Simulation summary

When a C atom (in C6H16HfN2; bonded to 3 H and N; one of 2 alike) of the adsorbed product of the step O-H* + O-Hf(NEtMe)3* → (O)2Hf(NEtMe)2* + HNEtMe (earlier: Hf(NEtMe)4 binds at O-H and loses NEtMe as HNEtMe) on Ta2O5 (amorphous, 4.7 surface OH per nm²) (coverage 0.79 per nm²) is calculated with PBEsol ΔSCF on r2SCAN+rVV10 geometries (remark: not checked against measurements; one small patch, and a learned potential made the glass; the surface is metastable, as it has a lower form; the product may have lower forms), the core-level shift of C 1s, referenced to C bonded to 3 H and N in isolated Hf(NEtMe)4, mean of 4 such atoms is -0.46 eV. We ran rev-vdW-DF2//r2SCAN+rVV10 on the reaction Co(OH)* + Cl* + H2O(g) → Co(OH)2* + HCl(g) at a top Co atom (originally bonded to 5 Cl) on (10-14)-oriented CoCl2 surface (1.49 nm² cell) (remark: not checked against measurements; a structure isn't fully relaxed) and found that its reaction energy of ligand uptake is 0.50 eV. When a vacancy of Ga next to interstitial F in wurtzite GaN [P63mc] (net spin 1 μB at charge +1 and 2 μB at charge 0) is calculated with DD-r2SCAN (remark: the spin is unsure; may be a broken-symmetry spin state; the same atoms are lower as another defect; such values missed their lab check), the Franck–Condon shift dFC in charge state +1, from the geometry of charge state 0 is 0.68 eV, the Huang–Rhys factor S for relaxation in charge state +1 from the geometry of charge state 0 is 18, the effective vibrational quantum ħΩ at charge +1 along the generalized coordinate Q between charge states +1 and 0 is 33 meV, the Franck–Condon shift dFC in charge state 0, from the geometry of charge state +1 is 0.57 eV, the Huang–Rhys factor S for relaxation in charge state 0 from the geometry of charge state +1 is 15 and the effective vibrational quantum ħΩ at charge 0 along the generalized coordinate Q between charge states +1 and 0 is 33 meV. When a neutral Ca atom on Ga's site in GaN(0001):H (H on three top atoms in four, 1.05 nm² cell) is calculated with r2SCAN+rVV10 (remark: this method missed its lab check; includes a rearrangement of the surface; may include the trapping of the dopant's carrier; the polar slab has an unscreened field), the E_seg (atomic layer 5 → threefold site in layer 1, negative = favorable) is -1.85 eV and the seg. energy (5th → 3rd atomic plane, negative if the 3rd is preferred) is -0.14 eV. We ran r2SCAN+rVV10//rev-vdW-DF2 on the reaction Rh(cod)(Cp)* → Rh(cyclo[CH2CH2CHCHCH2CHCHCH])(Cp)* + H* on Rh(211) precovered with 7.9 NH per nm² (1.78 nm² cell, cod: 1,5-cyclooctadiene) (remark: the same calculation in rev-vdW-DF2 missed its lab check on clean surfaces' barriers; the slab's lower magnetic state isn't used; it binds differently on the clean surface) and found that its coverage-induced shift of the transition-state energy from its clean-surface value, both relative to the gas phase is 3.23 eV. When the reaction O-H* + ZrCp(NMe2)3 → O-Zr(C5H5)(NMe2)2* + HNMe2 (first ligand exchange) on hydroxylated monoclinic HfO2 (-111) with terminal OH, bridging OH and H2O densities of 2.3, 2.3 and 2.3 nm⁻² respectively (1.31 nm² cell) is calculated with transition-state theory on r2SCAN+rVV10 (remark: this method missed its lab check on barriers), the lg(k/s⁻¹), adsorbed state → TS, at 100 °C is 10.4, the lg(k/s⁻¹), adsorbed state → TS, at 200 °C is 11.0, the lg(k/s⁻¹), adsorbed state → TS, at 300 °C is 11.4 and the lg(k/s⁻¹), adsorbed state → TS, at 400 °C is 11.6. We ran HSE06 on r2SCAN geometries on an O atom (bonded to 1 In and 2 Ga; 3.97 Å from the defect) at an O vacancy (charge +2; the missing O was bonded to 3 Ga; nearest metals Ga at 2.2 Å, Ga at 2.3 Å, Ga at 2.3 Å, Ga at 3.4 Å and In at 3.4 Å) in a-In-Ga-O (cation ratio In:Ga = 1:5) (remark: such values missed their lab check; a learned potential made the glass) and found that its ¹⁷O quadrupolar coupling constant C_Q is 5.49 MHz. We ran HISS + one-dimensional multiphonon theory with HSE06 coupling on the Va_Ga–H_i center in monoclinic gallium sesquioxide (on the Ga site with 4 O neighbours at a mean 1.84 Å, net spin 2 μB at charge +2 and 1 μB at charge +1) (remark: the same atoms are lower as another defect; the carrier changes its orbital on the way; one vibration describes it poorly; the host also self-traps holes; from an extrapolated curve; the repulsion is overstated; such values missed their lab check badly, and real capture can be far faster) and found that its direct NMP hole capture cross section, 300 K, charge state +1 is 5.1e-20 cm². We ran DFT-PBEsol on a single Ag atom adsorbed at the B step edge (triangular microfacet) of Ir(111) (remark: the same calculation in r2SCAN+rVV10 missed its lab check on barriers) and found that its hopping activation energy on the upper side of the step, on the terrace is 0.119 eV, its diffusion barrier for hopping along the lower step edge is 0.462 eV, its Ea for step descent by hopping (initial state at the upper step edge) is 0.352 eV and its step-edge (Ehrlich–Schwoebel) barrier for interlayer hopping, descent saddle minus terrace saddle is 0.190 eV. When a near-interface V_In in a pseudomorphic In0.5Ga0.5As/InP(001) heterostructure (2.2 Å into the In0.5Ga0.5As from interface 1, at a site bonded to 4 As) is calculated with DFT-r2SCAN (remark: one site in one model; one charge is only metastable; a nearby site is lower; a lower state of another sort isn't counted; the same calculation in HSE06 missed its lab check), the trap energy ET − EV for the -2/-3 transition, with respect to the In0.5Ga0.5As valence band is 0.42 eV. We ran DFT-PBEsol on the band of the bend of OH bonded to two Al (mixed with the bend of OH bonded to two Al and Hf; the highest in wavenumber of 3 such; one mode per cell) at the reacting site before the step O-H* + (O)2HfCl2* → (O)3HfCl* + HCl (earlier: HfCl4 binds at O-H and loses Cl as HCl, then the grafted group loses Cl as HCl to another O-H) on hydroxylated α-Al2O3(0001), with 15.3 bridging OH per nm² (1.4 nm² cell) (remark: not checked against measurements) and found that its IIR per cell (E ⊥ surface) is 0.0 km/mol. When a short-circuited W(110)/HfO2(001)/W(110) capacitor with a polar Pca2_1 film (8 cation planes thick, bcc W strained to fit the film, abrupt single-domain model, polarization counted from cubic fluorite, with 1/2 O added for each outermost cation at its top interface) is calculated with TASK on r2SCAN+rVV10 geometries (remark: not checked against measurements), the difference in electron barrier height averaged over both contacts (upward minus downward polarisation) is -0.23 eV.